DFT results

[HSE06 hybrid DFT] orthorhombic AgCd2GaS4 (Pmn21, No. 31), Ti at the Ga position, 1 in 4: cell parameter a = 8.200 Å, unit cell dimension b = 6.990 Å, cell length c = 6.656 Å, average distance from the dopant site to its 4 nearest neighbors = 2.359 Å, atomic volume change ΔΩ/Ω0 = 0.729 %
[r2SCAN+D3(BJ)] 2H-TaS2 (P63/mmc, No. 194), O at the S position, 1 in 16: cell parameter a = 3.299 Å, cell length c = 12.10 Å, average distance from the dopant site to its 3 nearest neighbors = 2.068 Å, atomic volume change ΔΩ/Ω0 = -1.244 %
[DFT (PBEsol)] LaFe2Si, slab model of the (11-20) surface, about 8 Å thick (on the ordered crystal's own axes): cell parameter a = 5.529 Å, unit cell dimension b = 7.005 Å, nearest-neighbor distance averaged over all atoms = 2.413 Å, geometric thickness (center to center of the outermost atoms) = 6.404 Å
[DFT (PBEsol)] NbV6Mo2, slab model of the (001) surface, about 9 Å thick (on the ordered crystal's own axes): cell parameter a = 3.038 Å, unit cell dimension b = 9.538 Å, nearest-neighbor distance averaged over all atoms = 2.503 Å, geometric thickness (center to center of the outermost atoms) = 7.354 Å
[r2SCAN meta-GGA] monoclinic V2Si2O7 (C2/m, No. 12), B at the Si position, 1 in 6: cell parameter a = 6.046 Å, unit cell dimension b = 8.221 Å, cell length c = 4.637 Å, average distance from the dopant site to its 4 nearest neighbors = 1.489 Å, atomic volume change ΔΩ/Ω0 = -4.371 %
[r2SCAN meta-GGA] monoclinic Ta2Nb9 (C2/m, No. 12): cell parameter a = 13.62 Å, unit cell dimension b = 4.672 Å, cell length c = 7.179 Å, density = 10.05 g/cm3, nearest-neighbor distance averaged over all atoms = 2.836 Å, lattice parameter β (conventional cell) = 120.0 degrees
[r2SCAN meta-GGA] tetragonal Ga5AlP6 (P-4m2, No. 115): cell parameter a = 3.861 Å, cell length c = 16.35 Å
[DFT (PBEsol)] trigonal ordered Ta0.75Nb0.25Co2 (P3m1, No. 156): cell parameter a = 4.700 Å, cell length c = 7.662 Å
[DFT (PBEsol)] BaAuGe, slab model of the (11-20) surface, about 9 Å thick (on the ordered crystal's own axes): cell parameter a = 4.829 Å, unit cell dimension b = 7.661 Å, nearest-neighbor distance averaged over all atoms = 2.791 Å, geometric thickness (center to center of the outermost atoms) = 6.917 Å
[r2SCAN meta-GGA] Sr2AuZn3 (Fmmm), Cd substituting for Zn (site 2 of 2), 1 in 18: cell parameter a = 8.558 Å, unit cell dimension b = 9.067 Å, cell length c = 15.63 Å, average distance from the dopant site to its 3 nearest neighbors = 2.711 Å, atomic volume change ΔΩ/Ω0 = 0.865 %
[HSE06 hybrid DFT] Ca3V2O8 (C2/m), Co substituting for V, 1 in 8: cell parameter a = 9.979 Å, unit cell dimension b = 5.516 Å, cell length c = 6.758 Å, average distance from the dopant site to its 4 nearest neighbors = 1.706 Å, atomic volume change ΔΩ/Ω0 = 0.084 %
[r2SCAN meta-GGA] In2Si2O7 (C2/m), Br substituting for O (site 3 of 3), 1 in 28: cell parameter a = 6.744 Å, unit cell dimension b = 8.816 Å, cell length c = 4.753 Å, mean separation between the doped site and its nearest neighbour (NN) = 2.253 Å, atomic volume change ΔΩ/Ω0 = 4.463 %
[r2SCAN meta-GGA] tetragonal Ta4NbW (P4/mmm, No. 123): cell parameter a = 3.280 Å, cell length c = 9.851 Å, density = 15.67 g/cm3, nearest-neighbor distance averaged over all atoms = 2.818 Å, mean bond length at the W site for 8-fold coordination = 2.799 Å
[r2SCAN meta-GGA] triclinic ordered Ta0.375Nb0.625P (P1, No. 1), Ge at the P position (site 1 of 5), 1 in 16: cell parameter a = 4.731 Å, unit cell dimension b = 6.187 Å, cell length c = 9.460 Å, average distance from the dopant site to its 6 nearest neighbors = 2.594 Å, atomic volume change ΔΩ/Ω0 = 0.705 %
[r2SCAN meta-GGA] CaCuBN (P4/nmm): cell parameter a = 3.514 Å, cell length c = 7.911 Å
[r2SCAN meta-GGA] orthorhombic KNbO3 (Amm2, No. 38), S at the O position (5-fold site), 4.17% S (remark: doubtful: the cells may differ in a second way, such as a distortion that only some of them made, so their differences needn't come from the stated change): cell parameter a = 4.221 Å, unit cell dimension b = 5.653 Å, cell length c = 5.664 Å, average distance from the dopant site to its 2 nearest neighbors = 2.385 Å, atomic volume change ΔΩ/Ω0 = 3.853 %
[r2SCAN meta-GGA] trigonal Ga3PAsSb (P3m1, No. 156): cell parameter a = 4.069 Å, cell length c = 19.98 Å
[DFT (PBEsol)] tetragonal Fe5CoPd2Ni2 (P4/mmm, No. 123), Mn at the Fe position (next to 4 Co, 4 Fe and 4 Ni), 10% Mn: cell parameter a = 2.631 Å, cell length c = 17.19 Å, average distance from the dopant site to its 12 nearest neighbors = 2.516 Å, atomic volume change ΔΩ/Ω0 = 0.911 %
[r2SCAN meta-GGA] monoclinic ordered In0.875Al0.125As0.625Sb0.375 (Pm, No. 6), Ge at the Sb position (site 1 of 3), 1 in 6: cell parameter a = 7.620 Å, unit cell dimension b = 4.343 Å, cell length c = 14.57 Å, average distance from the dopant site to its 4 nearest neighbors = 2.573 Å, atomic volume change ΔΩ/Ω0 = -1.504 %
[r2SCAN meta-GGA] tetragonal Ca4SnTe5 (I4/mmm, No. 139): cell parameter a = 4.511 Å, cell length c = 32.07 Å, density = 4.668 g/cm3, nearest-neighbor distance averaged over all atoms = 3.189 Å, mean bond length at the Sn site for 6-fold coordination = 3.197 Å
[r2SCAN meta-GGA] Bi2CuO4 (I4/mmm), Au substituting for Cu, 1 in 5: cell parameter a = 3.948 Å, cell length c = 12.99 Å, average distance from the dopant site to its 4 nearest neighbors = 2.075 Å, atomic volume change ΔΩ/Ω0 = 5.473 %
[r2SCAN meta-GGA] cubic BaSi2, Ni at the Si position, 1 in 16: cell parameter a = 6.711 Å, average distance from the dopant site to its 3 nearest neighbors = 2.312 Å, atomic volume change ΔΩ/Ω0 = -1.302 %
[HSE06 hybrid DFT] Sr3Sn2O7 (Cmcm), Ag substituting for Sn, 1 in 8: cell parameter a = 20.38 Å, unit cell dimension b = 5.812 Å, cell length c = 5.724 Å, average distance from the dopant site to its 6 nearest neighbors = 2.065 Å, atomic volume change ΔΩ/Ω0 = -0.067 %
[r2SCAN meta-GGA] rhombohedral SrB2NbO6 (R-3, No. 148): cell parameter a = 5.057 Å, cell length c = 16.11 Å
[r2SCAN meta-GGA] Ir2CuZn (P4mm): cell parameter a = 2.727 Å, cell length c = 7.258 Å
[r2SCAN meta-GGA] tetragonal MnFeIr2Co2Ga2 (P-4m2, No. 115): cell parameter a = 4.171 Å, cell length c = 5.896 Å
[r2SCAN meta-GGA] ilmenite CdSnO3 (R-3, No. 148), Rh at the Sn position, 1 in 8: cell parameter a = 5.456 Å, cell length c = 15.00 Å, average distance from the dopant site to its 6 nearest neighbors = 2.015 Å, atomic volume change ΔΩ/Ω0 = -0.841 %
[HSE06 hybrid DFT] orthorhombic YLuS3 (Cmcm, No. 63): cell parameter a = 3.770 Å, unit cell dimension b = 12.43 Å, cell length c = 9.394 Å, density = 5.433 g/cm3, nearest-neighbor distance averaged over all atoms = 2.661 Å, minimum nearest-neighbour distance = 2.627 Å
[r2SCAN meta-GGA] cubic ZrAuIn (F-43m, No. 216): cell parameter a = 6.468 Å, density = 9.895 g/cm3, nearest-neighbor distance averaged over all atoms = 2.801 Å, minimum nearest-neighbour distance = 2.801 Å
[r2SCAN+D3(BJ)] ε-InSe, Zr at the In position (site 1 of 2), 1 in 16: cell parameter a = 4.054 Å, cell length c = 16.54 Å, average distance from the dopant site to its 4 nearest neighbors = 2.680 Å, atomic volume change ΔΩ/Ω0 = -0.513 %
[r2SCAN meta-GGA] chalcopyrite AgGaSe2, Hg at the Ag position, 1 in 10: cell parameter a = 6.050 Å, cell length c = 11.02 Å, average distance from the dopant site to its 4 nearest neighbors = 2.778 Å, atomic volume change ΔΩ/Ω0 = 1.334 %
[r2SCAN meta-GGA] tetragonal ordered In0.25Ga0.75P0.5Sb0.5 (P-4m2, No. 115), B at the Ga position (next to 4 Sb), 1 in 12: cell parameter a = 4.140 Å, cell length c = 11.69 Å, average distance from the dopant site to its 4 nearest neighbors = 2.337 Å, atomic volume change ΔΩ/Ω0 = -2.804 %